Calculated properties

With DFT-r2SCAN, we obtain for an In atom (bonded to 5 O at 2.08 to 2.29 Å) in non-crystalline InGaZnO₄ formed by cooling at 270 kelvin per picosecond (pristine structure from quench run 8) (remark: such values missed their lab check, which had only other elements; a learned potential made the glass) a ¹¹⁵In quadrupolar coupling constant C_Q of 77 MHz and an electric-field-gradient (EFG) asymmetry η of 0.34.